Fe3Pt (No. 71) / revTPSS / net magnetization: 2.18 μB per atom [experiment: Fe3Pt (Cu3Au (L1_2) type, ordered, Pm-3m): saturation moment per atom 2.2 μB (extrapolated to 0 K, magnetization)]
HfOS (hafnium oxysulfide) (No. 198), +3% strain along [001], no Poisson relaxation / PET-OMat-S (machine-learned potential) / strain-induced change in total energy: 8.551 meV/atom / applied uniaxial stress (σ > 0 for tension): 5.850 GPa
Pb2CdTe3 (I4/mmm) / SevenNet-0 (machine-learned potential) / enthalpy of formation: -0.39 eV/atom
Fe4PtNi (P6/mmm) / OFR2 / V/N: 11.7 Å³/atom
Pb2CrWO6 (No. 225), -1.6% uniaxial strain parallel to [110] / DFT-PBEsol / net magnetization: 0.20 μB per atom
InPS (No. 12) / HSEsol / calculated band-gap energy: 1.48 eV
MoTa2Nb4 (C2/m), at 9 GPa / DFT-PBEsol / density of states N(E) averaged over approximately EF ± 0.2 eV: 1.073 states/eV per atom
C2H2BClF3N (No. 2), under an applied pressure of 1.5 GPa / r2SCAN+D3(BJ) / lowest optical phonon frequency at Γ (imaginary shown as negative): 52.72 cm-1
In2H2FBr3 (No. 156) / DFT (LDA) / calculated lowest direct band-gap energy E_dir: 1.432 eV
CeIr2P2 (No. 139) / DFT-PBEsol / V/N: 15.9 Å³/atom
MgCuZn2Se4 (No. 121), -1% uniaxial strain parallel to [100] / PBEsol+DMFT / largest long-lived d-shell local moment in the paramagnetic state: 0.047 Bohr magnetons / maximum equal-time d-shell moment: 0.413 Bohr magnetons / QP mass enhancement: 1.018
B2 cobalt monoaluminide / DFT-r2SCAN / ρ_calc: 6.351 g/cm3 / average nearest-neighbour interatomic distance: 2.444 Å / lattice parameter a: 2.822 Å / Co-site bond length averaged over the 8 nearest neighbours: 2.444 Å [experiment: density 6.14 g/cm³ (B2, from lattice parameters), a = 2.857 Å (CsCl type)]
FePdNi (No. 38) / DFT-PBEsol / density of states N(E) averaged over approximately EF ± 0.2 eV: 0.812 states/eV per atom / spin polarization near the Fermi level: -68.65 % / highest spin moment of any atom: 2.895 Bohr magnetons
K2SnHfSe4 (No. 74) / B1WC / calculated band-gap energy: 1.11 eV
CoPtAs (F-43m), on the lattice of CoNiAs / rSCAN / calculated band-gap energy: 0.00 eV
Sc8Fe3RuPd4 (No. 139) / MS0 / density of states N(E) averaged over approximately EF ± 0.4 eV: 0.310 states/eV per atom
Ba7Al3O2 (Cmmm) / DFT-PBEsol / K0: 34 GPa
rhombohedral Ba2BiSbO6 / DFT-r2SCAN / 50th-percentile optical transition energy: 7.603 eV
ordered NiBr0.5Cl1.5 (No. 1), 36% unlike-species pairs, P1 ordering / MS1 (remark: doubtful: it includes the strain energy of another functional's geometry) / enthalpy of formation: -0.49 eV/atom
HgZn5Se4Te2 (P31m) / SevenNet-l3i5 (machine-learned potential) / lowest optical phonon frequency at Γ (imaginary shown as negative): 37.59 cm-1
SrRuFeO6 (No. 163), biaxially strained by -4.5% in the (0001) plane / M05 (remark: doubtful) / highest spin moment of any atom: 2.639 Bohr magnetons
Ti7CoCu8 (No. 25) / MACE-MPA-0 (machine-learned potential) / G_VRH: 49.22 GPa / VRH Young's modulus: 131.9 GPa / ν_VRH: 0.340 / longitudinal sound speed in the polycrystalline material: 5.515 km/s / polycrystalline transverse sound velocity: 2.719 km/s / Debye temperature derived from elastic moduli: 376.5 K
WPdNi6 (No. 123) / DFT-HSE06 / enthalpy of formation: 0.10 eV/atom
YRu2Cd3 (P6/mmm), at 15 GPa / r2SCAN+D3(BJ) / V/N: 17.7 Å³/atom
MnFe2PtNi4 (No. 123) / DFT-r2SCAN / calculated band-gap energy: 0.00 eV
Cd5Be3S7Te (No. 8), -3% uniaxial strain parallel to [010] / DFT-HSE06 / V/N: 21.4 Å³/atom
SnPt3Se8 (No. 12) / optB88-vdW / V/N: 23.3 Å³/atom
Co4Ni5Pt (Amm2), +5.4% shear strain between [100] and [001] / DFT-HSE06 (remark: doubtful: the cells may be in different spin or electronic states, so their differences needn't come from the stated change) / net magnetization: 1.23 μB per atom
weberite-type La3NbO7 (No. 62), biaxially strained by -1.2% in the (100) plane / DFT-PBEsol (remark: without LO-TO splitting) / highest optical phonon frequency at Γ: 808 cm-1
Ag2Sb2SeS5 (No. 8) / DFT-r2SCAN / lattice parameter a: 14.55 Å / b-axis length: 3.805 Å / cell parameter along the c axis: 9.562 Å / ρ_calc: 4.647 g/cm3 / average nearest-neighbour interatomic distance: 2.485 Å / β (conventional cell): 109.4 deg
CsUF6 (caesium hexafluorouranate(V)) (No. 148) / DFT-HSE06 / net magnetization: 0.12 μB per atom
Ta2CoNiSi2 (No. 166) / DFT-HSE06 / enthalpy of formation: 0.01 eV/atom